{"compound": "V4Fe5Ge", "space_group": "P4/mmm", "method": "r²SCAN", "remark": "doubtful", "near-Fermi-level density of states (DOS, window half-width ≈ 0.2 eV) [states/eV per atom]": 0.849, "spin polarization near the Fermi level [%]": -3.93, "largest local magnetic moment (spin contribution) [μ_B]": 2.464}
{"compound": "Zr5Ta", "space_group": "P-62m, hexagonal", "method": "HSE", "near-Fermi-level density of states (DOS, window half-width ≈ 0.2 eV) [states/eV per atom]": 0.965}
{"compound": "Sc5Ga3", "space_group": "P4/mmm, tetragonal", "method": "r²SCAN", "near-Fermi-level density of states (DOS, window half-width ≈ 0.2 eV) [states/eV per atom]": 0.769}
{"compound": "Y4HfN5", "space_group": "I4/m, tetragonal", "method": "BEEF-vdW", "near-Fermi-level density of states (DOS, window half-width ≈ 0.2 eV) [states/eV per atom]": 0.144}